HSE predicts that Mg on S's site in free-standing monolayer 2H-MoS2 (remark: a lower bound, as the guest's own compounds aren't counted; not checked against measurements) has a neutral-state formation energy at Mo-rich chemical potentials, with hexagonal close-packed magnesium as the Mg source of 1.18 eV and a neutral-state formation energy at S-rich chemical potentials, with hexagonal close-packed magnesium as the Mg source of 2.64 eV.
RPBE predicts that Ta3B4 (space group Immm) (remark: not checked against measurements) has an electron-phonon coupling constant λ of 0.361, a λtr along the a axis of 0.354, a b-axis transport EPC constant of 0.377, a transport EPC constant λtr (c axis) of 0.374 and a logarithmic mean phonon energy, ω_log of 28.7 meV.